crystal	symmetry	functional	shear modulus [GPa]	elastic modulus [GPa]
Co1 O10 P2 V2	P21/c, monoclinic	r2SCAN+U	57	146